DFT results

We ran r2SCAN meta-GGA on CoCuNi (I4mm, no. 107) and found that its N(E) within ~0.2 eV of E<sub>F</sub> is 0.680 states/eV per atom, its mean Fermi velocity ⟨v<sub>F</sub>⟩ is 3.941 10⁵ m/s, its spin polarization near the Fermi level is -61.17 % and its largest atomic spin magnetic moment is 1.958 Bohr magnetons.

We ran DFT-LDA on the (101) facet of Hf<sub>2</sub>Si (dihafnium silicide) (I4/mcm, no. 140) (film 6.0 angstroms in thickness) and found that its N(E) within ~0.2 eV of E<sub>F</sub> is 0.949 states/eV per atom.

We ran DFT (PBE) on AlInPSb (P3m1, no. 156) and found that its N(E) within ~0.2 eV of E<sub>F</sub> is 0.082 states/eV per atom.

We ran DFT (PBE) on the (110) surface of Heusler TiFe2Sn (Fm-3m) (8.4 Å film) (remark: doubtful) and found that its N(E) within ~0.2 eV of E<sub>F</sub> is 1.075 states/eV per atom.

When the CoO<sub>2</sub>Pt delafossite (11-20) surface (film 7.0 angstroms in thickness) is calculated with PW91, the N(E) within ~0.2 eV of E<sub>F</sub> is 0.578 states/eV per atom.

We ran DFT-LDA on the Al<sub>3</sub>CuNi (11-20) surface (P3m1, no. 156) (film 8.1 angstroms in thickness) and found that its N(E) within ~0.2 eV of E<sub>F</sub> is 0.325 states/eV per atom.

When the Mo<sub>2</sub>Nb<sub>2</sub>W (10-11) surface (R-3m, no. 166) (film 11.3 angstroms in thickness) is calculated with DFT (PBEsol), the N(E) within ~0.2 eV of E<sub>F</sub> is 0.778 states/eV per atom.

We ran PBEsol+D3(BJ) on the (110) facet of Al (aluminum) (film 17.0 angstroms in thickness) (remark: doubtful) and found that its N(E) within ~0.2 eV of E<sub>F</sub> is 0.505 states/eV per atom.

When the IrO<sub>4</sub>W (010) surface (Cmmm, no. 65) (film 13.4 angstroms in thickness) is calculated with r2SCAN meta-GGA, the N(E) within ~0.2 eV of E<sub>F</sub> is 0.284 states/eV per atom.

When TiS (titanium(II) sulfide) (P6<sub>3</sub>/mmc, no. 194) is calculated with DFT (PBE), the N(E) within ~0.2 eV of E<sub>F</sub> is 0.625 states/eV per atom.

When the CuNi<sub>2</sub>Zn (110) surface (Fm-3m, no. 225) (film 8.0 angstroms in thickness) is calculated with DFT-LDA (remark: doubtful), the N(E) within ~0.2 eV of E<sub>F</sub> is 0.544 states/eV per atom.

We ran DFT (PBEsol) on Ge<sub>2</sub>SiSn (Pmn2<sub>1</sub>, no. 31) (remark: doubtful) and found that its N(E) within ~0.2 eV of E<sub>F</sub> is 0.032 states/eV per atom.

When a two-dimensional crystal of MoNbS<sub>6</sub>W (P1, no. 1) (1L nanosheet) is calculated with PBE+D3(BJ), the N(E) within ~0.2 eV of E<sub>F</sub> is 0.424 states/eV per atom.

We ran DFT (PBEsol) on the MoN<sub>3</sub>W<sub>2</sub> (010) surface (Cm, no. 8) (film 8.6 angstroms in thickness) and found that its N(E) within ~0.2 eV of E<sub>F</sub> is 0.557 states/eV per atom.

When CdIr<sub>4</sub> (R-3m, no. 166) is calculated with r2SCAN meta-GGA, the N(E) within ~0.2 eV of E<sub>F</sub> is 0.881 states/eV per atom.

We ran optB86b-vdW on the Si<sub>2</sub>TaTi (11-20) surface (R-3m, no. 166) (film 7.2 angstroms in thickness) and found that its N(E) within ~0.2 eV of E<sub>F</sub> is 0.800 states/eV per atom.

When the (11-20) surface of MoGeC2 (P3m1) (6.4 Å film) is calculated with DFT (PBE), the N(E) within ~0.2 eV of E<sub>F</sub> is 0.307 states/eV per atom.

We ran r2SCAN meta-GGA on the AlRuW (11-20) surface (P3m1, no. 156) (film 7.1 angstroms in thickness) and found that its N(E) within ~0.2 eV of E<sub>F</sub> is 0.765 states/eV per atom.

We ran DFT (PBEsol) on the (100) facet of HfTa<sub>4</sub>C<sub>5</sub> (tetratantalum hafnium pentacarbide) (C2/m, no. 12) (film 18.3 angstroms in thickness) and found that its N(E) within ~0.2 eV of E<sub>F</sub> is 0.326 states/eV per atom.

When the Si<sub>4</sub>TiZr (110) surface (F222, no. 22) (film 6.4 angstroms in thickness) is calculated with DFT (PBEsol), the N(E) within ~0.2 eV of E<sub>F</sub> is 0.555 states/eV per atom.

We ran DFT (PBEsol) on a (100) film of TiGa3 (about 8 Å thick, with Ge for the outermost Ga) and found that its N(E) within ~0.2 eV of E<sub>F</sub> is 0.473 states/eV per atom.

We ran r2SCAN meta-GGA on a two-dimensional crystal of 1T-tantalum(IV) sulfide (N = 5 layers) and found that its N(E) within ~0.2 eV of E<sub>F</sub> is 0.515 states/eV per atom.

We ran DFT (PBEsol) on the CuFeNi (11-20) surface (P3m1, no. 156) (film 3.7 angstroms in thickness) and found that its N(E) within ~0.2 eV of E<sub>F</sub> is 0.803 states/eV per atom, its spin polarization near the Fermi level is -53.55 % and its largest atomic spin magnetic moment is 2.823 Bohr magnetons.

When the Hf<sub>5</sub>N<sub>6</sub>Zr (10-10) surface (P-62m, no. 189) (film 4.7 angstroms in thickness) is calculated with DFT (PBE), the N(E) within ~0.2 eV of E<sub>F</sub> is 0.661 states/eV per atom.